Within transition-state theory on HSE06-D3(BJ)//r²SCAN+rVV10 (no better than guessing on published processes), the initial uptake of methylsilane with no inhibitor on bare Si(100), with buckled dimers (p(2×2)) versus methylated amorphous SiO2 (a model of SiOCH), with 2.8 Si-CH3 and 1.4 OH per nm² (precursor partial pressure 10 Pa) (remark: r2SCAN+rVV10 missed its lab check on sticking probabilities; first steps on ideal surfaces, not a film's selectivity; one patch of a glass that a learned potential made; the slab may have a lower form; this approach missed its lab check on selectivity; uptake on bare Si may be too low) is found to have a log10 of the uptake-rate selectivity for bare Si over SiOCH at 400 °C of 11.5 and a log10 of the uptake-rate selectivity for bare Si over SiOCH at 500 °C of 9.9.